Computed values

Compound  Symmetry  Theory  Plasma frequency [eV]  Rms Fermi velocity [×10⁵ m/s]  Resistivity times mean free path [×10⁻¹⁶ Ω m²]  Lowest plasma frequency [eV]  Highest plasma frequency [eV]  Resistivity times mean free path along best axis [×10⁻¹⁶ Ω m²]
Ga3Pd2Y2  C2/m  DFT (r2SCAN)  3.99  5.00  17.2  3.28  4.31  14.7